Crystal  System  Method  Remark  Result
hydroxylated monoclinic HfO2(-111), with 2.3 terminal OH and 2.3 bridging OH per nm²  Cl atom (in Cl3Zr; bonded to Zr, and to Hf of the surface; Cl-Zr 2.53 Å, Cl-surface Hf 2.69 Å) of the adsorbed product of the step O-H* + ZrCl4 → O-ZrCl3* + HCl, coverage 0.76 per nm²  HSE06 ΔSCF on r²SCAN+rVV10 geometries  its lab check passed, but had no case like this; the product may have lower forms  BE(Cl 2p3/2) relative to E_vac of the surface prior to adsorption (single-line experimental calibration) 203.91 eV
clean RuAl(110) surface  Cl atom (bonded to Al and 2 Ru of the surface) of reacted AlCl3 (split into AlCl2 (on Ru) and Cl (on Al and Ru)), surface coverage 1.00 nm⁻²  PBEsol ΔSCF on r²SCAN+rVV10 geometries  its lab check passed, but had no case like this; other products may be lower  binding energy of the Cl 2p3/2 photoemission line (zero at the Fermi level, calibrated using one measured line) 198.96 eV